Simulation summary

Crystal & Space group & Case & Theory & a [angstrom] & Unit-cell parameter c [angstrom] & Density [g cm⁻³] & Mean nearest-neighbour distance [angstrom] & Shortest Al nearest-neighbour distance [angstrom] & First-shell Al bond distance (max.) [angstrom] \\
\hline
RuCu$_2$Al$_6$ & I4/mmm & under an applied pressure of 3 GPa & DFT-r2SCAN & 4.028 & 17.43 & 4.582 & 2.474 & 2.452 & 2.507 \\